First-principles data

At the r2SCAN with a full core hole level, an O atom (neighbours In at 2.15 Å (which has 6 O), In at 2.20 Å (5 O), In at 2.25 Å (6 O), In at 2.28 Å (6 O)) in non-crystalline In2O3 (no defects, quench #6, broadening = 1 eV, energy calibrated to expt. ZnO peak) (remark: such values missed their lab check; a learned potential made the glass) shows a leading-edge position of the O K-edge XAS at σ_abs = 0.25 Mb of 531.52 eV, a center of mass of the O K-edge XAS spectrum between 528 and 548 eV of 538.16 eV, an O K-edge NEXAFS peak position (1st of 4) of 533.0 eV, a hν at the 2nd of 4 O K-edge absorption maxima of 536.6 eV, an O K-edge absorption peak energy (3rd of 4 peaks) of 540.2 eV and an energy position of peak 4 of 4 in the O K-edge X-ray absorption near-edge structure of 543.8 eV.

According to r2SCAN+rVV10, the reaction Cu(acac)2 → Cu(acac)* + acac* (dissociative adsorption) on adsorbate-free Mo(110) (1.12 nm² simulation cell) (remark: a bond of the adsorbed molecule has already changed) has a zero-point energy correction to the adsorption energy before reaction of -0.12 eV.

At the B3LYP-D4/C-PCM level, the first intermediate in the aqueous cleavage of the Ti-O bond of TiF3-OSi(OH)3 (a cluster model of a silicate of Ti) by H2O2 (keeping its O-O bond) (3 further explicit waters, etchant at 1 mol/L, a path on which the metal first binds the new group; at this point: with the bond whole and a new group other than water on the metal) shows an internuclear distance of the scissile Ti–O bond to the leaving group of 1.822 Å.

At the ωB97X-D3(BJ) level, the protonolysis reaction Ta(CH3)3Cl2(g) + HBr(g) → Ta(CH3)2BrCl2(g) + CH4(g) shows an entropy of reaction at 298 K and 1 bar of -8.4 J/(mol K) and a ΔZPVE from reactants to products of 12.7 kJ mol⁻¹.

According to r2SCAN meta-GGA, La migration by the vacancy mechanism in NiAl (Pm-3m) (on Ni's site, paired with a vacancy of Ni) (remark: this method missed its lab check; may not be converged with the cell's size) has an activation energy for diffusion with a frozen-in vacancy concentration of 1.50 eV.

At the r2SCAN meta-GGA level, O-site N adjacent to O-site N in theta-aluminum oxide (No. 12) (charge +2, at a 3-fold site of O, Ci symmetry, atom: one of the defect's two N, with 1 N and 2 Al as neighbours) shows a maximum eigenvalue of the atom's 3×3 on-site Hessian block (all other atoms frozen) of 61.8 eV/Å², an on-site force constant along the intermediate principal axis (all other atoms fixed) of 21.4 eV/Å² and a smallest eigenvalue of the on-site force-constant matrix with all other atoms held fixed of 10.0 eV/Å².

According to transition-state theory on PBEsol with r2SCAN+rVV10's prefactor, a single W adatom on the Ru(0001) surface alloy with 25 at.% Au in the outermost layer (remark: not checked against measurements; the added element's arrangement is assumed; the prefactor is assumed, and may be tenfold off) has a kex per path, adatom ↔ surface atom (T = 25 °C) of 2.2e-29 s⁻¹, a kex per path, adatom ↔ surface atom (T = 100 °C) of 3.8e-21 s⁻¹, a kex per path, adatom ↔ surface atom (T = 250 °C) of 9.7e-12 s⁻¹ and a kex per path, adatom ↔ surface atom (T = 400 °C) of 1.6e-06 s⁻¹.

At the DD-PBE0 on HSE06 geometries level, F on O's site next to Sr on Hf's site in monoclinic HfO2 (P21/c) (charge 0, spin 1/2, on the O site with 3 Hf at a mean 2.08 Å, about C1 symmetry, nucleus: Hf with 7 O at 2.04 to 2.23 Å, 3.08 Å from the atom with the most spin) (remark: this charge is never the stable one) shows a site spin magnetisation (Voronoi-cell integration) of -0.004 electrons.